Calculated properties

hexagonal VGe2 (P6_222, hexagonal), (11-20) in-plane biaxial strain of +1.2% by GAM → computed bandgap energy 0.00 eV
monoclinic NiC2N2SeS (Cm, monoclinic), UUD spin structure by GW (G0W0 from r²SCAN) → computed bandgap energy 2.79 eV